Hg3Te2I2 (space group Cmm2)
functional: DFT (r2SCAN)
electronic permittivity by r2SCAN: 7.75

Ga2GeO5 (space group P-1, triclinic)
functional: hybrid DFT (HSE06)
theoretical least direct gap: 4.70 eV
theoretical band gap with spin-orbit coupling: 4.62 eV
density: 5.72 g/cm³
energy above competing phases: 13 meV/atom
lab value: Ga2GeO5 (Pnnm): density = 4.98 g/cm³

YAG (Y3Al5O12) (space group Ia-3d)
functional: DFT (r2SCAN)
density: 4.55 g/cm³
energy above competing phases: -21 meV/atom
cohesive energy: 6.80 eV/atom
lab value: density = 4.55 g/cm³ (cubic, synthetic)

GaAgOS (space group P21/c, monoclinic), (100) surface plane
functional: DFT (r2SCAN)
ionization energy: 5.2 eV

Mo2O5 (space group C2/c, monoclinic)
functional: r2SCAN+U
energy of formation: -1.9 eV/atom

Sn2CdHgCs4 (space group P-1, triclinic)
functional: r2SCAN+rVV10
bulk modulus: 12 GPa

LiPd3H4 (space group Pbam), (001) surface
functional: DFT (r2SCAN)
work function: 4.3 eV

Nd3AlS6 (space group Cmc21)
functional: HSEsol
density: 4.48 g/cm³
energy above competing phases: 14 meV/atom

CaLuAlSi2 (space group Pnma)
functional: DFT (r2SCAN)
phonon-limited resistivity at 300 K along the best direction in r2SCAN: 23.18 μΩ cm
ratio of the highest to the lowest resistivity by direction in r2SCAN: 1.30
phonon-limited resistivity at 77 K by Ziman's formula in r2SCAN: 2.75 μΩ cm
rise of the phonon-limited resistivity with temperature at 300 K in r2SCAN: 0.393 % per K
Drude lifetime of the electrons at 300 K in r2SCAN: 20.7 fs
plasma energy in r2SCAN: 3.05 eV

Ba3KO2 (space group Cmcm, orthorhombic)
functional: DFT (r2SCAN)
density: 2.91 g/cm³
cohesive energy: 3.90 eV/atom
states at Fermi level: 0.457 per eV per atom

Zn3P2O8 (space group R3, rhombohedral)
functional: DFT (r2SCAN)
density: 3.81 g/cm³
energy above competing phases: 27 meV/atom
lab value: Zn3P2O8 (monoclinic): density = 4 g/cm³ (288 K)

Na2GeICl3 (space group Imm2, orthorhombic)
functional: r2SCAN+rVV10
density: 3.08 g/cm³
cohesive energy: 3.12 eV/atom

Li3AuZnAlAs3 (space group C2221), wavelength: 780, thickness: 2500, diameter: 30, bias: 5, gap: HSE06, bands: semilocal
functional: HSE06, with r2SCAN's spin-orbit correction
theoretical band gap in the photodiode: 1.02 eV

Sn2GeRuS4 (space group P1, triclinic)
functional: hybrid DFT (HSE06)
theoretical band gap: 1.8 eV

AlTeI (space group Pnma, orthorhombic)
functional: HSE06+D3
remark: with a line 83% as strong at 386 cm⁻¹
frequency of the strongest infrared line in HSE06: 258 cm⁻¹

Ag3Rb11O5 (space group R3m, rhombohedral), wavelength: 633, thickness: 10
functional: r2SCAN, from the optical spectrum
plasma energy of the free electrons: 2.40 eV

Gd2Mn2Ni5Cu3 (space group R3m), (10-11) surface
functional: DFT (r2SCAN)
surface energy: 1.7 J/m2

YOF (space group P4/n, tetragonal)
functional: DFT (r2SCAN)
shear modulus: 56 GPa
Young's modulus: 144 GPa

NiRb2F5 (space group P4/mmm, tetragonal)
functional: r2SCAN+U
largest atomic moment: 0.91 μB
magnetisation: 0.00 T
lead of parallel spins over the best other order: -73 meV per magnetic atom

YCoSn (space group P-62m), double counting: fixed, bands: r2scan, kelvin: 600
functional: r2SCAN+DMFT at 600 K with a fixed double counting
resistivity's change with a tenth of the assumed scattering rate: 70 %

Ga3Ir2 (space group P-4c2, tetragonal)
functional: DFT (r2SCAN)
spin polarisation of the current, negative for the minority spin: 0.00 %
lowest plasma frequency of any direction: 2.83 eV
highest plasma frequency of any direction: 3.41 eV
resistivity times mean free path: 20.1 10⁻¹⁶ Ω m²
resistivity times mean free path, along the best axis: 16.3 10⁻¹⁶ Ω m²
resistivity times mean free path, along the worst axis: 22.7 10⁻¹⁶ Ω m²

IrCoSb5As (space group C2/m, monoclinic)
functional: DFT (r2SCAN)
density: 8.34 g/cm³
energy above competing phases: 38 meV/atom
cohesive energy: 3.69 eV/atom

delafossite CoCuO2 (space group R-3m, rhombohedral), element: O, hole: whole
functional: HSE06, with a whole hole
first inflection of the O K edge in HSE06: 531.0 eV
first peak of the O K edge in HSE06: 531.5 eV
cross-section at the first peak of the O K edge in HSE06: 1.509 Mb
tallest peak of the O K edge in HSE06: 531.5 eV

TaInCl3 (space group R-3, rhombohedral)
functional: DFT (r2SCAN)
net moment: 0.0 μB/atom